{"compound": "fluorine-terminated rutile SnO₂(110) at 9.3 F nm⁻²", "system": "top Sn atom (originally bonded to 5 O and 1 F) carrying 1 acac (the surface has 1 F fewer), lateral cell area of 1.29 nm²", "method": "r²SCAN+rVV10", "remark": "sensitive to the slab's thickness", "Bader charge of the Sn atom [e]": 2.64, "total Bader charge of the ligands [e]": -0.51, "outward displacement of the Sn atom [Å]": -0.02, "length of the Sn atom's shortest bond to the surface [Å]": 2.06, "number of the Sn atom's remaining bonds to the surface": 5}